First-principles data

We ran GGA-PBE on monoclinic SnPbSi in Pm and found that its electronic density of states near the Fermi level (within about 0.4 eV) is 0.194 states/eV per atom. We ran r²SCAN on monoclinic Ga₃As₂Sb in P2/m and found that its formation energy per atom is 0.02 eV per atom. We ran WC on hexagonal CsMgCl₃ in P6₃/mmc and found that its effective mass of electrons is 0.38 mₑ. We ran GGA-PBE on orthorhombic LaBiAl₂O₆ in Imm2 and found that its volume per atom is 11.1 Å³ per atom. We ran rev-vdW-DF2 on hexagonal MoSeTe in P6₃mc and found that its computed bandgap is 0.61 eV. We ran GGA-PBEsol on orthorhombic Co₄S₅F₃ in Imm2 and found that its magnetic moment per atom is 0.44 μB per atom. We ran GGA-PBE on orthorhombic WZrGe₂Si₂ in Amm2 and found that its computed bandgap is 0.00 eV. We ran r²SCAN on hexagonal Nd₂NiSi₃ in P6̄m2 and found that its magnetic moment per atom is 1.12 μB per atom.